decomposition of surface-bound Ru(cyclo-CCHCHCHCHCH) to adsorbed Ru and adsorbed cyclo-CCHCHCHCHCH on ruthenium (0001) was studied in optB88-vdW//rev-vdW-DF2 (remark: the same calculation in rev-vdW-DF2 missed its lab check), where its barrier height from the adsorbed reactant to the transition state equals 0.36 eV.
Pca2₁ ZrO₂ with 6.25% Lu on cation sites, compensated by vacancies on 1.56% of O sites ((111) growth plane, -2% biaxial strain, disorder represented by a single quasi-random Zr₃₀Lu₂O₆₃ supercell) was studied in PBEsol (remark: not checked against measurements), where its cell parameter a equals 5.212 angstrom, its cell length b equals 5.026 angstrom and its unit-cell dimension along the c axis equals 5.073 angstrom.
Within BEEF-vdW on rescaled rev-vdW-DF2 geometries, atomic B on the Si-terminated tetragonal MoSi2(112) surface (1.2 B/nm², most stable site) (remark: the same calculation in rev-vdW-DF2 missed its lab check on pure metals) is found to have an adsorption energy of B relative to gas-phase BH₃ − 3/2 H₂ (negative = exothermic) of 0.25 eV.
an additional copper atom in the amorphous NbN matrix (geometry-optimized from the largest cavities, site average) was studied in PBEsol on r2SCAN geometries (remark: the same calculation in r2SCAN missed its lab check; a learned potential made the glass; the glass settled further at some sites; single hops understate the barrier to diffusion), where its activation energy of the lowest-barrier elementary jump equals 2.34 eV and its E_sol(TS) of the lowest-barrier hop, ref. bulk Cu equals 2.64 eV.